Compound, System, Theory, Remark, Result
otherwise H-covered Si(001)-2×1, "reaction SiHCl* → Si* + HCl(g) (elimination from an adsorbed fragment; the group's Cl leaves with one of its own H atoms) bridging the two atoms of one dimer (Si and Si), 2.36 nm² cell", transition-state theory on HSE06-D3(BJ)//r²SCAN+rVV10 with a CCSD(T) cluster correction, not checked against measurements, log10 of the rate constant of crossing the barrier in s⁻¹ (400 °C) -6.3; log10 of the rate constant of crossing the barrier in s⁻¹ (600 °C) -1.6; log10 of the rate constant of crossing the barrier in s⁻¹ (800 °C) 1.3; log10 of the rate constant of crossing the barrier in s⁻¹ (1000 °C) 3.3
otherwise H-passivated Si(001)-2×1 surface, "reaction AsH3(g) → AsH2* + H* (dissociative adsorption; AsH2 goes to the Si atom and H to the Ge atom) at the two atoms of one dimer (bare Si and bare Ge), 2.36 nm² cell", transition-state theory on HSE06-D3(BJ)//r²SCAN+rVV10, r2SCAN+rVV10 missed its lab check on barriers, "log10 of the rate constant of crossing the barrier in s⁻¹ (from the adsorbed state, 1000 °C) 10.3"
monoclinic HfO2(001) ALD starting surface with 7.6 bridging hydroxyls (OH) per nm², "reaction O-H* + Si2Cl6 → O-Si(SiCl3)Cl2* + HCl (first ligand exchange; SiCl3 = trichlorosilyl), 1.06 nm² cell", transition-state theory on r²SCAN+rVV10, this method missed its lab check on barriers; a higher saddle may lie on the way; a lower path may exist, "log10 of the rate constant of crossing the barrier in s⁻¹ (from the adsorbed state, 100 °C) -12.1; log10 of the rate constant of crossing the barrier in s⁻¹ (from the adsorbed state, 200 °C) -6.8; log10 of the rate constant of crossing the barrier in s⁻¹ (from the adsorbed state, 300 °C) -3.3; log10 of the rate constant of crossing the barrier in s⁻¹ (from the adsorbed state, 400 °C) -0.8"
"hydroxylated anatase-phase TiO2 (001), terminal OH site density 4.7 per nm²", "reaction O-H* + Ti(OiPr)4 → O-Ti(OiPr)3* + iPrOH (first ligand exchange), 1.28 nm² cell", transition-state theory on r²SCAN+rVV10, this method missed its lab check on barriers; a barrierless path may exist; a lower path may exist; the products lie above the transition state, "log10 of the rate constant of crossing the barrier in s⁻¹ (from the adsorbed state, 100 °C) 11.2; log10 of the rate constant of crossing the barrier in s⁻¹ (from the adsorbed state, 200 °C) 11.5; log10 of the rate constant of crossing the barrier in s⁻¹ (from the adsorbed state, 300 °C) 11.7; log10 of the rate constant of crossing the barrier in s⁻¹ (from the adsorbed state, 400 °C) 11.8"